| crystal | space group | method | formation energy [eV per atom] | expt. |
|---|---|---|---|---|
| TiNi3 | No. 166 | DFT-PBEsol | -0.5 | TiNi3 (D024, P63/mmc): formation enthalpy -140 kJ/mol |
| In7P5Sb2 | No. 160 | DFT-PBEsol | -0.1 | - |